First-principles data

strontium aluminum zirconium oxide SrAl$_2$ZrO$_6$ [#155] | hybrid DFT (HSE06) | density 5.371 g/cm³ | mean distance to the nearest neighbour 1.954 Å | lattice constant a 5.252 Å | lattice constant c 12.77 Å | mean distance from the Sr site to its 12 nearest neighbours 2.650 Å
Cs$_2$LiNF$_6$ [#225], at 9 GPa | EV93 (remark: doubtful) | hole mass (harmonic mean over directions) 4.011 m_e
indium aluminum nitride In$_2$AlN$_3$ [#8] | mBJ | hole mass (harmonic mean over directions) 0.512 m_e
sodium neptunium oxide Na$_5$NpO$_6$ [#12], +1.5% biaxial strain in the (100) plane | DFT-PBEsol (remark: without LO-TO splitting) | top optical phonon 671 cm⁻¹